Within DFT-PBEsol, La4N2S3 (C2/c, #15) (uniaxial strain ε = +1.5% along [010]) is found to have a static dielectric constant κ of 21.0.
LiInGeF6 (P312) was studied in DFT-PBEsol, where its static dielectric constant κ equals 12.1.
Al2B3N5 (I-4m2, #119) was studied in DFT-r2SCAN, where its static dielectric constant κ equals 9.2.
Se2TeZn3 (Imm2, #44) (-3% (001) biaxial strain) was studied in DFT-r2SCAN, where its static dielectric constant κ equals 9.7.
ordered KBr0.25Cl0.75 (Imm2, #44) was studied in DFT-PBEsol, where its static dielectric constant κ equals 4.0.
Within DFT-r2SCAN, F6HgSn (R-3, #148) (same cell size and shape as HgPbF6) is found to have a static dielectric constant κ of 6.9.
Within DFT-r2SCAN, CsYIn2Br6 (R3) is found to have a static dielectric constant κ of 12.6.
indium phosphate (InPO4) (I-4, #82) was studied in DFT-PBEsol, where its static dielectric constant κ equals 5.2.